{"compound": "RuV2", "space_group": "P-3m1", "method": "SOGGA11", "minimum optical phonon frequency ω_min at the Γ point (imaginary modes negative) [cm⁻¹]": 204.5}